* bare (111) face of copper, reaction Ru(chd)(CO)3 → Ru(chd)(CO)2* + CO* (Ru(chd)(CO)3 = tricarbonyl(1,3-cyclohexadiene)ruthenium) at a full inhibitor layer of acetylacetone (enol) (bound by Hacac → C5H7O2* + ½ H2; 2.7 per nm²), at a gas pressure of 10 Pa, in a 1.48 nm² simulation cell: transition-state theory on rev-vdW-DF2//r2SCAN+rVV10 (remark: not checked against measurements; an unconfirmed saddle; the inhibitors move aside, over an unknown barrier; with estimated vibrations) activation energy for reaction out of the adsorbed state from the Arrhenius equation at 250 °C 0.97 eV, common logarithm of the forward reaction rate coefficient (per second, from the adsorbed state) at 250 °C 3.2, log10(k_rev/s⁻¹) at 250 °C -1.8, log10 of the reactive uptake coefficient at 250 °C -14.5
* amorphous SiO2 surface with an OH density of 4.1 nm⁻², reaction O-H* + SiH2I2 → O-SiH2I* + HI at a full inhibitor layer of (dimethylamino)trimethylsilane (bound by SiMe3(NMe2) + H* → SiC3H9* + C2H7N; 2.8 per nm²), at a gas pressure of 10 Pa, in a 1.45 nm² simulation cell: transition-state theory on r2SCAN+rVV10 (remark: not checked against measurements; one patch of a glass that a learned potential made; the slab has a lower form; with estimated vibrations) activation energy for reaction out of the adsorbed state from the Arrhenius equation at 400 °C 1.51 eV, log10 of the attempt frequency for reaction from the adsorbed state in s⁻¹ at 400 °C 12.0, common logarithm of the forward reaction rate coefficient (per second, from the adsorbed state) at 400 °C 0.7, log10(k_rev/s⁻¹) at 400 °C 0.2, log10 of the reactive uptake coefficient at 400 °C -14.1
* (0001)-oriented hexagonal La2O3 with a hydroxyl-terminated surface carrying 10.0 OH sites per nm², reaction Ru(tmm)(CO)3 → RuC7H6O3* (in which the surface's O-H bond parts; Ru(tmm)(CO)3 = tricarbonyl(trimethylenemethane)ruthenium) at a full inhibitor layer of butanethiol (bound by BuSH + OH* → C4H9S* + H2O; 5.8 per nm²), less one molecule per cell,, at a gas pressure of 10 Pa, in a 1.20 nm² simulation cell: transition-state theory on r2SCAN+rVV10 (remark: not checked against measurements; a higher saddle may lie on the way; an unconfirmed saddle; the slab has a lower form; the surface has many forms, and lower ones may exist; with estimated vibrations) activation energy for reaction out of the adsorbed state from the Arrhenius equation at 250 °C 2.29 eV, log10 of the attempt frequency for reaction from the adsorbed state in s⁻¹ at 250 °C 12.3, common logarithm of the forward reaction rate coefficient (per second, from the adsorbed state) at 250 °C -9.8, log₁₀ of the forward reaction rate per surface site (s⁻¹) at 250 °C, back reaction ignored -18.2
* aminated monoclinic HfO2(001), with 3.8 bridging NH2 and 3.8 bridging OH per nm², reaction O-H* + MoCl5 → O-MoCl4* + HCl, 1.06 nm² cell, gas at 10 Pa: transition-state theory on r2SCAN+rVV10 (remark: this method missed its lab check on sticking probabilities; the adsorbed molecule has a nearly broken bond; the slab has a lower form; with estimated vibrations) activation energy for reaction out of the adsorbed state from the Arrhenius equation at 250 °C 0.62 eV, log10 of the attempt frequency for reaction from the adsorbed state in s⁻¹ at 250 °C 13.7, common logarithm of the forward reaction rate coefficient (per second, from the adsorbed state) at 250 °C 7.7
* TiN(100) (clean surface), reaction [CH3O]* + Ru(tmm)(CO)3 → [CH3O]Ru(tmm)(CO)2* + CO (Ru(tmm)(CO)3 = tricarbonyl(trimethylenemethane)ruthenium) at a full inhibitor layer of trimethoxy(phenyl)silane (bound by SiPh(OMe)3 → SiC8H11O2* + CH3O*; 1.1 per nm²), at a gas pressure of 10 Pa, in a 1.78 nm² simulation cell: transition-state theory on optB88-vdW//r2SCAN+rVV10 (remark: not checked against measurements; from a constrained structure, not a true saddle; with estimated vibrations) activation energy for reaction out of the adsorbed state from the Arrhenius equation at 250 °C 1.94 eV, common logarithm of the forward reaction rate coefficient (per second, from the adsorbed state) at 250 °C -5.6, log10(k_rev/s⁻¹) at 250 °C 2.6, log10 of the reactive uptake coefficient at 250 °C -16.0
* bare (0001) face of ruthenium, reaction SiH(NMe2)3 → Si(NMe2)3* + H* (SiH(NMe2)3 = tris(dimethylamino)silane) at a full inhibitor layer of butanethiol (bound by BuSH → C4H9S* + ½ H2; 5.7 per nm²), less one molecule per cell,, at a gas pressure of 10 Pa, in a 1.57 nm² simulation cell: transition-state theory on r2SCAN+rVV10 (remark: not checked against measurements; a higher saddle may lie on the way; with estimated vibrations) activation energy for reaction out of the adsorbed state from the Arrhenius equation at 250 °C 2.76 eV, log10 of the attempt frequency for reaction from the adsorbed state in s⁻¹ at 250 °C 10.4, common logarithm of the forward reaction rate coefficient (per second, from the adsorbed state) at 250 °C -16.2, log10(k_rev/s⁻¹) at 250 °C 3.3, log10 of the reactive uptake coefficient at 250 °C -29.8
* β-Si3N4(0001) with mixed OH/NH termination (6.0 and 6.0 groups per nm², respectively), reaction O-H* + Si(nPr)(OMe)3 → O-Si(nPr)(OMe)2* + MeOH (Si(nPr)(OMe)3 = trimethoxy(propyl)silane), at a gas pressure of 10 Pa, in a 1.50 nm² simulation cell: transition-state theory on HSE06-D3(BJ)//r2SCAN+rVV10 (remark: r2SCAN+rVV10 missed its lab check on sticking probabilities; a lower path may exist; the slab has a lower form) activation energy for reaction out of the adsorbed state from the Arrhenius equation at 250 °C 1.16 eV, common logarithm of the forward reaction rate coefficient (per second, from the adsorbed state) at 250 °C 0.4, log10(k_rev/s⁻¹) at 250 °C 1.1, log10 of the reactive uptake coefficient at 250 °C -9.9
* Si(100)-(2×1), with one H on each dimer atom, carrying the product of Si-H* + MoO2Cl2 → Si-MoO2Cl* + HCl (with one of its O inserted into a bond of the surface), reaction MoOCl(μ-O)* + H2 → MoHO(μ-O)* + HCl, at a gas pressure of 10 Pa, in a 1.18 nm² simulation cell: transition-state theory on HSE06-D3(BJ)//r2SCAN+rVV10 (remark: not checked against measurements; a barrierless path may exist; a lower path may exist; a spin crossing wasn't calculated; the precursor's own reaction is doubtful) activation energy for reaction out of the adsorbed state from the Arrhenius equation at 250 °C 1.34 eV, common logarithm of the forward reaction rate coefficient (per second, from the adsorbed state) at 250 °C 0.7, log10(k_rev/s⁻¹) at 250 °C 11.7
* native oxide of molybdenum, modeled as amorphous MoO3 with 4.1 OH per nm², reaction O-H* + Ru(tmm)(CO)3 → O-Ru(CO)3(tmm·H)* (Ru(tmm)(CO)3 = tricarbonyl(trimethylenemethane)ruthenium) at a full inhibitor layer of butanethiol (bound by BuSH + OH* → C4H9S* + H2O; 4.1 per nm²), less one molecule per cell,, at a gas pressure of 10 Pa, in a 1.46 nm² simulation cell: transition-state theory on HSE06-D3(BJ)//r2SCAN+rVV10 (remark: not checked against measurements; from a constrained structure, not a true saddle; one patch of a glass that a learned potential made; with estimated vibrations) activation energy for reaction out of the adsorbed state from the Arrhenius equation at 250 °C 1.99 eV, common logarithm of the forward reaction rate coefficient (per second, from the adsorbed state) at 250 °C -6.0, log10(k_rev/s⁻¹) at 250 °C -1.1, log₁₀ of the forward reaction rate per surface site (s⁻¹) at 250 °C, back reaction ignored -13.7
* wurtzite CoO(0001) with 5.7 bridging OH per nm² (a model of cobalt's native oxide), reaction SiMe2(NMe2)2 → SiMe2(NMe2)* + NMe2* (SiMe2(NMe2)2 = bis(dimethylamino)dimethylsilane), 1.40 nm² cell, gas at 10 Pa: transition-state theory on HSE06-D3(BJ)//r2SCAN+rVV10 (remark: r2SCAN+rVV10 missed its lab check on sticking probabilities; includes a rearrangement of the surface) activation energy for reaction out of the adsorbed state from the Arrhenius equation at 250 °C 0.78 eV, common logarithm of the forward reaction rate coefficient (per second, from the adsorbed state) at 250 °C 7.3, log₁₀ of the forward reaction rate per surface site (s⁻¹) at 250 °C, back reaction ignored -2.1
* hydroxylated rutile-type SnO2(110) with 4.7 μ1-OH and 4.7 μ2-OH per nm², reaction Ru(dmbd)(CO)3 → Ru(dmbd)(CO)2* + CO (Ru(dmbd)(CO)3 = tricarbonyl(2,3-dimethylbutadiene)ruthenium), at a gas pressure of 10 Pa, in a 1.29 nm² simulation cell: transition-state theory on rev-vdW-DF2//r2SCAN+rVV10 (remark: this method missed its lab check on sticking probabilities; sensitive to the slab's thickness) activation energy for reaction out of the adsorbed state from the Arrhenius equation at 250 °C 1.28 eV, common logarithm of the forward reaction rate coefficient (per second, from the adsorbed state) at 250 °C 0.8, log10(k_rev/s⁻¹) at 250 °C 13.0, log10 of the reactive uptake coefficient at 250 °C -12.9
* amorphous Al2O3 surface with an OH density of 7.2 nm⁻², reaction O-H* + InMe3 → O-InMe2* + CH4 (InMe3 = trimethylindium) at a full inhibitor layer of aniline (bound by aniline + OH* → C6H6N* + H2O; 4.5 per nm²), less one molecule per cell,, at a gas pressure of 10 Pa, in a 1.11 nm² simulation cell: transition-state theory on rev-vdW-DF2//r2SCAN+rVV10 (remark: not checked against measurements; one patch of a glass that a learned potential made; the slab has a lower form; with estimated vibrations) activation energy for reaction out of the adsorbed state from the Arrhenius equation at 250 °C 1.34 eV, common logarithm of the forward reaction rate coefficient (per second, from the adsorbed state) at 250 °C 0.2, log10(k_rev/s⁻¹) at 250 °C -3.2, log10 of the reactive uptake coefficient at 250 °C -11.4
* Mo(110) with a (2×1) array of threefold-coordinated O adatoms at a coverage of 0.5 ML, reaction [C4H9S]* + Hf(NMe2)4 → NMe2* + [C4H9S]Hf(NMe2)3 (Hf(NMe2)4 = tetrakis(dimethylamido)hafnium) at a full inhibitor layer of butanethiol (bound by BuSH → C4H9S* + ½ H2; 5.0 per nm²), at a gas pressure of 10 Pa, in a 1.82 nm² simulation cell: transition-state theory on r2SCAN+rVV10 (remark: not checked against measurements; from a constrained structure, not a true saddle; with estimated vibrations) activation energy for reaction out of the adsorbed state from the Arrhenius equation at 250 °C 3.74 eV, log10 of the attempt frequency for reaction from the adsorbed state in s⁻¹ at 250 °C 7.8, common logarithm of the forward reaction rate coefficient (per second, from the adsorbed state) at 250 °C -28.2, log10 of the reactive uptake coefficient at 250 °C -41.5
* bare W(110), reaction Mo(CO)6 → Mo(CO)5* + CO* at a full inhibitor layer of aniline (bound by aniline → C6H6N* + ½ H2; 2.7 per nm²), 1.48 nm² cell, gas at 10 Pa: transition-state theory on r2SCAN+rVV10 (remark: not checked against measurements; from a constrained structure, not a true saddle; the top may be a constrained point on the way into the layer; with estimated vibrations) activation energy for reaction out of the adsorbed state from the Arrhenius equation at 250 °C 0.41 eV, log10 of the attempt frequency for reaction from the adsorbed state in s⁻¹ at 250 °C 10.0, common logarithm of the forward reaction rate coefficient (per second, from the adsorbed state) at 250 °C 6.0, log10(k_rev/s⁻¹) at 250 °C -5.6, log10 of the reactive uptake coefficient at 250 °C -5.5
* bare (111) face of platinum, reaction Hf(NMe2)4 → C8H23HfN4* + H* (by C-H scission; Hf(NMe2)4 = tetrakis(dimethylamido)hafnium) at a full inhibitor layer of butanal (bound by butanal → C4H7O* + ½ H2; 5.4 per nm²), at a gas pressure of 10 Pa, in a 1.67 nm² simulation cell: transition-state theory on rev-vdW-DF2//r2SCAN+rVV10 (remark: not checked against measurements; an unconfirmed saddle; the inhibitors move aside, over an unknown barrier; the reference layer relaxed to a lower form; with estimated vibrations) activation energy for reaction out of the adsorbed state from the Arrhenius equation at 250 °C 1.80 eV, common logarithm of the forward reaction rate coefficient (per second, from the adsorbed state) at 250 °C -8.1, log10 of the reactive uptake coefficient at 250 °C -23.2
* bare TiSi2(001) in the C54 phase, reaction C4H9S* + H2O → BuSH + OH* at a full inhibitor layer of butanethiol (bound by BuSH → C4H9S* + H*; 5.1 per nm²), at a gas pressure of 10 Pa, in a 1.57 nm² simulation cell: transition-state theory on rev-vdW-DF2//r2SCAN+rVV10 (remark: r2SCAN+rVV10 missed its lab check on layers' densities and losses; a higher saddle may lie on the way; the slab has a lower form) activation energy for reaction out of the adsorbed state from the Arrhenius equation at 250 °C 0.26 eV, common logarithm of the forward reaction rate coefficient (per second, from the adsorbed state) at 250 °C 8.7, log10(k_rev/s⁻¹) at 250 °C 10.5, log10 of the reactive uptake coefficient at 250 °C -5.8